When the gas-phase ligand exchange Rh(acac)(cod) + BH3 → RhH(cod) + BH2OC(CH3)(CHC(CH3)(O)) (acac: acetylacetonate, cod: 1,5-cyclooctadiene) is calculated with PBE0-D3(BJ)//ωB97X-D3(BJ) (remark: not checked against measurements), the enthalpy change from reactants to products at 298 K is -6.7 kJ/mol.
We ran LAK + Boltzmann transport with a constant relaxation time on LuCu4Al8 (I4/mmm) (structure optimized with r2SCAN) (remark: the same calculation in r2SCAN missed its lab check on Hall coefficients for a constant mean free path; a component's sign depends on the scattering that is assumed) and found that its weak-field ordinary Hall coefficient at 295 K with the magnetic field along the a axis is 5.13 ×10⁻¹⁰ m³/C, its ordinary weak-field Hall coefficient at 295 K with the field along the c axis (negative for electron-like carriers) is 2.47 ×10⁻¹⁰ m³/C and its ordinary R_H at 295 K (low-field limit, directional average, negative if electron-like) is 4.24 ×10⁻¹⁰ m³/C.